{"formula": "Zr3Zn3N", "sg": "Fd-3m", "xc": "r²SCAN+D3(BJ)-ATM", "formation energy [eV per atom]": -0.87}
{"formula": "ZrTiFe2H2", "sg": "C2/m", "xc": "PET-OMat-S (machine-learned potential)", "formation energy [eV per atom]": -0.28}
{"formula": "K2AgAuZrTe4", "sg": "C222", "xc": "r²SCAN", "formation energy [eV per atom]": -0.89}
{"formula": "VCo2Ni", "sg": "R-3m", "xc": "r²SCAN", "remark": "doubtful", "formation energy [eV per atom]": -0.13}
{"formula": "Co3RhAs4S4", "sg": "R3", "xc": "r²SCAN", "formation energy [eV per atom]": -0.55}
{"formula": "Ag8Ga", "sg": "I4/mmm", "xc": "LDA", "remark": "doubtful: it includes the strain energy of another functional's geometry", "formation energy [eV per atom]": 0.01}
{"formula": "ordered Hf0.5Ti0.5C", "sg": "Pmmn", "xc": "r²SCAN+rVV10", "remark": "doubtful: it includes the strain energy of another functional's geometry", "formation energy [eV per atom]": -1.08}
{"formula": "CrNi5Zn4", "sg": "P4/mmm", "xc": "r²SCAN", "formation energy [eV per atom]": -0.14}
{"formula": "MgZr3Pt2PdIn2", "sg": "Amm2", "xc": "SevenNet-0 (machine-learned potential)", "formation energy [eV per atom]": -0.75}
{"formula": "Zr2VSe6", "sg": "R-3", "xc": "r²SCAN+D3(BJ)", "formation energy [eV per atom]": -1.27}
{"formula": "Co2PtNi8", "sg": "C2/m", "xc": "MACE-MPA-0 (machine-learned potential)", "formation energy [eV per atom]": -0.03}
{"formula": "Nb4GeSe8", "sg": "C2/m", "xc": "r²SCAN+rVV10", "formation energy [eV per atom]": -0.90}